DFT results

β-Si3N4(0001) covered with NH2 (6.0 nm⁻²) and NH (6.0 nm⁻²), band of the wag of NH2 bonded to Si (mixed with the Si-N stretch of NH2 bonded to Hf and Si; one mode per cell) at the reacting site after the step N-H* + N-Hf(NH2)3* → (N)2Hf(NH2)2* + NH3 (earlier: HfCl4 binds at N-H and loses Cl as HCl, then NH3 replaces the grafted group's Cl with NH2, releasing HCl (three times)), 1.5 nm² cell
functional: PBEsol
remark: such values missed their lab check in r2SCAN+rVV10; the product may have lower forms
harmonic wavenumber: 745 cm-1

bare Mo(110), band of the umbrella of CH3 bonded to Al and Mo (one mode per cell) at the reacting site after the step AlMe3 → AlMe2* + Me*, 1.1 nm² cell
functional: rev-vdW-DF2
remark: such values missed their lab check in r2SCAN+rVV10; the product may have lower forms
harmonic wavenumber: 1191 cm-1

α-quartz SiO2(10-10) with 7.6 vicinal silanols per nm², band of the bend of OH bonded to Hf and Si (mixed with the Si-O stretch of O bonded to Hf and Si; the higher in wavenumber of 2 such; one mode per cell) at the reacting site after the step O-H* + HfCl4 → O-HfCl3* + HCl, 1.3 nm² cell
functional: PBEsol
remark: such values missed their lab check in r2SCAN+rVV10; the product may have lower forms
harmonic wavenumber: 1092 cm-1

bare GaN(10-10) surface, band of the rock of CH3 bonded to Si (the 3rd highest in wavenumber of 3 such; one mode per cell) at the reacting site after the step SiMe3(NMe2) → SiMe3* + NMe2*, 1.0 nm² cell
functional: r²SCAN+rVV10
remark: the product may have lower forms
harmonic wavenumber: 649 cm-1
harmonic wavenumber with D in place of H: 489 cm-1

pristine Ru(0001), band of the skeletal bend at C bonded to O and Ru (mixed with the skeletal bend at Ru bonded to C and 9 Ru; 2 modes per cell) at the reacting site after the step Ni(CO)4 → Ni(CO)3* + CO*, 1.0 nm² cell
functional: r²SCAN+rVV10
remark: such values missed their lab check in r2SCAN+rVV10; the product may have lower forms
harmonic wavenumber (intensity-weighted mean): 431 cm-1

monoclinic hafnium(IV) oxide in P21/c, S-Ba pair (SO–BaHf), charge +4, at a 3-fold site of O, C1 symmetry, local vibrational mode: the 3rd highest of 3, mainly a stretch of O-S
functional: r2SCAN
remark: its lab check passed, but had no case like this; may lie within the host's longitudinal optical band
harmonic wavenumber: 840 cm-1
harmonic wavenumber (³⁴S in place of ³²S at the defect's S): 833 cm-1

amorphous InGaZnO4 surface with 6.9 OH groups per nm², band of the rock of CH3 bonded to Al (the lower in wavenumber of 2 such; 2 modes per cell) at the reacting site after the step O-H* + AlMe3 → O-AlMe2* + CH4, 1.2 nm² cell
functional: rev-vdW-DF2
remark: such values missed their lab check in r2SCAN+rVV10; one small patch, and a learned potential made the glass; the product may have lower forms
harmonic wavenumber (intensity-weighted mean): 585 cm-1

pristine Ir(111), band of the in-plane vibration of H bonded to three Ir (mixed with the wag of SiH2 bonded to three Ir; the higher in wavenumber of 2 such; one mode per cell) at the reacting site before the step SiH3* → SiH2* + H* (earlier: SiH4 dissociates at its bond to H), 1.0 nm² cell
functional: r²SCAN+rVV10
remark: such values missed their lab check in r2SCAN+rVV10; one H had left the Si atom beforehand, which the equation doesn't show
harmonic wavenumber: 692 cm-1
harmonic wavenumber with D in place of H: 499 cm-1

2H-MoS2 in P63/mmc, F on S's site next to O on S's site, 2H polytype, at the measured lattice, charge 0, Cs symmetry, local vibrational mode: the 2nd highest of 4
functional: PBEsol
harmonic wavenumber: 505 cm-1

H-terminated 4H-SiC(0001) (one H per surface Si atom), band of the rock of CH3 bonded to N (mixed with the antisymmetric deformation of CH3 bonded to N; the highest in wavenumber of 3 such; 3 modes per cell) at the reacting site after the step Si-H* + Hf(NMe2)4 → Si-Hf(NMe2)3* + HNMe2, 1.0 nm² cell
functional: PBEsol
remark: the product may have lower forms
harmonic wavenumber (intensity-weighted mean): 1231 cm-1

C-type yttrium sesquioxide, vacancy-Si pair (VO–SiY), charge +1, C1 symmetry, local vibrational mode: the 2nd highest of 3
functional: PBEsol at r²SCAN's lattice
remark: its lab check passed, but had no case like this
harmonic wavenumber: 642 cm-1

Si(110) with each topmost Si atom capped by a single H, band of the symmetric Mo-O stretch of O bonded to Mo (one mode per cell) at the reacting site after the step Si-H* + MoO2Cl2 → Si-MoO2Cl* + HCl, 1.3 nm² cell
functional: PBEsol
remark: another conformer than in r2SCAN+rVV10; the product may have lower forms
harmonic wavenumber: 991 cm-1

hydroxylated m-ZrO2(-111) with 4.5 bridging OH/nm², band of the bend of OH bonded to two Zr (the higher in wavenumber of 2 such; one mode per cell) at the reacting site before the step O-H* + O-HfCl3* → (O)2HfCl2* + HCl (earlier: HfCl4 binds at O-H and loses Cl as HCl), 1.3 nm² cell
functional: PBEsol
remark: such values missed their lab check in r2SCAN+rVV10
harmonic wavenumber: 808 cm-1

wurtzite AlN in P63mc, Ga on Al's site next to interstitial N, charge +3, C1 symmetry, local vibrational mode: the only one, mainly a stretch of N-N
functional: RPBE at r²SCAN's lattice
remark: the structure may be metastable in r2SCAN
harmonic wavenumber: 2035 cm-1